According to HSE, the Lu_Sc defect in intermetallic Mg2Sc3Pd3 (P63/mcm) (1 in 12) has a substitution energy of -0.06 eV.

According to LDA, intermetallic VNi6In (P4/mmm) (remark: doubtful: the average over energy may be far from the value at the Fermi level itself, and can even change the other way) has a density of states within about 0.4 eV of the Fermi level of 0.692 states/eV per atom.